| compound | case | functional | WBI of the Sc–O bond to the leaving group | intrinsic atomic orbital partial charge on the central scandium atom [e] | IAO atomic charge on the departing O atom [e] | Wiberg bond order of the new Sc–F bond |
|---|---|---|---|---|---|---|
| intermediate in the aqueous cleavage of the Sc-O bond of Sc(OH)2(H2O)-OSi(OH)3 (a cluster model of a silicate of Sc) by HF | 3 further explicit waters, etchant at 1 mol/L, a path on which the metal first binds the new group; at this point: with the bond whole and a new group other than water on the metal | ωB97M-V/SMD//B3LYP-D4 | 0.64 | 1.37 | -1.00 | 0.64 |